At the optB88-vdW//rev-vdW-DF2 level, cyclo[C(CC)CCHCHCH]* -> CCHCHCHCCC* on Al/Ru-terminated RuAl(110) (remark: not checked against measurements) shows a ΔE$_r$ (each adsorbed species calculated separately) of -0.01 eV.

According to r2SCAN, vacancy-assisted Fe migration in iridium monosilicide (IrSi) [Pnma, no. 62] (Ir sublattice, paired with V_Ir, lattice parameters b < a < c) has a Q$_{Bader}$(Fe), lowest-energy state of 0.38 e, a Fe magnetic moment in the lowest-energy configuration of 2.56 Bohr magnetons, a ground-state relaxation volume of -5.1 Å3, a closest Fe-Si contact in the lowest-energy structure of 2.42 Å and a closest Fe-Ir contact in the lowest-energy structure of 2.70 Å.